DFT results

LaIr2Ga2 (P4/nmm)
functional: DFT-r2SCAN
electrons per atom (filled shells, Ga 4s): 1.1
band centre from the Fermi level (filled shells, Ga 4s): -7.07 eV
electrons per atom (filled shells, Ga 4p): 2.1
band centre from the Fermi level (filled shells, Ga 4p): -3.45 eV

YScSe3 (C2)
functional: r2SCAN+rVV10
volume: 25.9 Å³ per atom